hybrid DFT (HSE06) gives B2 F10 H1 Yb1 (space group P21/m) a computed smallest direct band-gap energy Eg,dir of 5.84 eV.
r²SCAN+U gives Co1 Cu2 Ga1 O4 (space group P-3m1) a computed smallest direct band-gap energy Eg,dir of 1.98 eV.
hybrid DFT (HSE06) predicts that O1 Sn2 Sr6 (space group P21/c) has a computed smallest direct band-gap energy Eg,dir of 0.70 eV, a computed energy gap including spin-orbit interaction of 0.47 eV and a computed SOC-corrected minimum direct gap of 0.61 eV.
hybrid DFT (HSE06) gives As2 K2 O1 Sc2 (space group I4/mmm) a computed smallest direct band-gap energy Eg,dir of 0.74 eV, a computed energy gap including spin-orbit interaction of 0.59 eV and a computed SOC-corrected minimum direct gap of 0.68 eV.